* rearranged form of fluorinated wurtzite ZnO(10-10), with F, recoil ejection of F from the surface, kick along the outward normal to the F atom, which has 2 F-Zn bonds to the surface and is outermost, 1.34 nm² cell at 0 K: r2SCAN molecular dynamics (remark: not checked against measurements; from the kinematics of one elastic head-on hit from behind, so not a sputtering threshold) He ion energy required to give the threshold recoil in a head-on elastic collision 9.96 eV, Ne ion energy required to give the threshold recoil in a head-on elastic collision 5.73 eV, Ar ion energy required to give the threshold recoil in a head-on elastic collision 6.56 eV, Kr ion energy required to give the threshold recoil in a head-on elastic collision 9.50 eV, Xe ion energy required to give the threshold recoil in a head-on elastic collision 13.0 eV, minimum electron kinetic energy needed to reach the recoil threshold 47.4 keV